{"formula": "UPt2Sn", "sg": "P63/mmc", "case": "+1.6% biaxial strain in the (0001) plane", "xc": "WC", "magnetization M [Bohr magnetons per atom]": 0.33}
{"formula": "CoFe5", "sg": "Amm2", "case": "+1.6% [100] uniaxial strain", "xc": "DFT-r2SCAN", "magnetization M [Bohr magnetons per atom]": 2.42}
{"formula": "SrMnSb2", "sg": "P4/nmm", "case": "biaxial ε∥ = +1.5%, (001) plane", "xc": "SCAN+rVV10", "magnetization M [Bohr magnetons per atom]": 0.00}
{"formula": "MnNiV2O7", "sg": "C2", "case": "-3% [001] uniaxial strain", "xc": "DFT-PBEsol", "remark": "not the ground state", "magnetization M [Bohr magnetons per atom]": 0.64}
{"formula": "BaFeSO6", "sg": "P312", "xc": "r2SCAN+SOC", "magnetization M [Bohr magnetons per atom]": 0.22}
{"formula": "GeTiSe3", "sg": "R-3", "case": "at p = 4.5 GPa", "xc": "MS0", "magnetization M [Bohr magnetons per atom]": 0.10}
{"formula": "WCoNi2Ge2", "sg": "P4mm", "xc": "DFT-HSE06", "magnetization M [Bohr magnetons per atom]": 0.49}
{"formula": "GdNiGe", "sg": "P6_3/mmc", "xc": "DFT-PBEsol", "magnetization M [Bohr magnetons per atom]": 2.36}
{"formula": "MgMnCoPt", "sg": "P-43m", "xc": "DFT-PBEsol", "magnetization M [Bohr magnetons per atom]": 1.04}
{"formula": "V2TeSe6", "sg": "C2/m", "xc": "r2SCAN+rVV10", "magnetization M [Bohr magnetons per atom]": 0.26}
{"formula": "TiNbO4", "sg": "I-4m2", "case": "[100]–[001] shear strain: +6.75%", "xc": "DFT (LDA)", "magnetization M [Bohr magnetons per atom]": 0.09}
{"formula": "V3TaS2Se4Te2", "sg": "P3m1", "xc": "rev-vdW-DF2", "magnetization M [Bohr magnetons per atom]": 0.19}
{"formula": "Ti2Co7", "sg": "C2/m", "xc": "DFT-PBEsol", "remark": "doubtful: it relaxed to a cell whose proportions differ from the given one's by over 8%", "magnetization M [Bohr magnetons per atom]": 0.82}
{"formula": "Sr2MnReO6", "sg": "Fm-3m", "measured": "Sr2MnReO6 (double perovskite, P21/c): saturation moment per atom = 0.28 μB (4.2 K, at 5 T)", "xc": "DFT-r2SCAN", "remark": "doubtful", "magnetization M [Bohr magnetons per atom]": 0.27}
{"formula": "Gd6TaO12", "sg": "R-3", "xc": "DFT-r2SCAN", "magnetization M [Bohr magnetons per atom]": 2.16}
{"formula": "FePd6Ni", "sg": "P4/mmm", "xc": "TM", "magnetization M [Bohr magnetons per atom]": 0.74}
{"formula": "Ni7Mg", "sg": "Fm-3m", "case": "+1% biaxial strain in the (001) plane", "xc": "DFT-PBEsol", "remark": "doubtful", "magnetization M [Bohr magnetons per atom]": 0.37}
{"formula": "Mn4Fe2GeSi", "sg": "P-4m2", "case": "-3.6% biaxial strain in the (001) plane", "xc": "DFT-PBEsol", "remark": "doubtful", "magnetization M [Bohr magnetons per atom]": 0.52}
{"formula": "FeRu2Co2Pt4", "sg": "Cm", "xc": "BEEF-vdW", "magnetization M [Bohr magnetons per atom]": 0.88}
{"formula": "Ta4Co7Ag", "sg": "R-3m", "case": "-2% [1-100] uniaxial strain", "xc": "HSEsol", "magnetization M [Bohr magnetons per atom]": 1.32}
{"formula": "FeAlSn", "sg": "I4mm", "case": "+2.25% biaxial strain in the (001) plane", "xc": "WC", "magnetization M [Bohr magnetons per atom]": 0.33}
{"formula": "CuTa2O6", "sg": "P4_2/mnm", "xc": "DFT-HSE06", "magnetization M [Bohr magnetons per atom]": 0.11}
{"formula": "full-Heusler MnCo2Al", "measured": "saturation moment per atom = 1 μB", "xc": "DFT (LDA)", "magnetization M [Bohr magnetons per atom]": 1.00}
{"formula": "UNi2B2C", "sg": "I4/mmm", "xc": "BEEF-vdW", "magnetization M [Bohr magnetons per atom]": 0.00}
{"formula": "RhNi5Cu4", "sg": "P4/mmm", "xc": "DFT-r2SCAN", "magnetization M [Bohr magnetons per atom]": 0.31}
{"formula": "Mn2Ir3Zn", "sg": "P4/mmm", "xc": "OFR2", "remark": "not the ground state; doubtful: it relaxed to a cell whose proportions differ from the given one's by over 8%", "magnetization M [Bohr magnetons per atom]": 0.94}
{"formula": "Hf4Fe3Co", "sg": "Pmmm", "xc": "WC", "magnetization M [Bohr magnetons per atom]": 0.14}
{"formula": "Cr2MoTe6", "sg": "C2/m", "case": "using the V2MoTe6 cell parameters", "xc": "DFT-HSE06", "remark": "doubtful", "magnetization M [Bohr magnetons per atom]": 0.43}
{"formula": "Co3Si", "sg": "Fm-3m", "case": "using the Ru3Si cell parameters", "xc": "DFT-PBEsol", "magnetization M [Bohr magnetons per atom]": 1.12}
{"formula": "Fe3CoNi8", "sg": "Cmmm", "case": "+1.5% biaxial strain in (001), no Poisson relaxation", "xc": "DFT-HSE06", "magnetization M [Bohr magnetons per atom]": 1.49}
{"formula": "GdY3Al4O12", "sg": "Pm", "xc": "DFT-r2SCAN", "magnetization M [Bohr magnetons per atom]": 0.35}
{"formula": "Mn4GeC2As", "sg": "P-6m2", "xc": "DFT-HSE06", "magnetization M [Bohr magnetons per atom]": 1.75}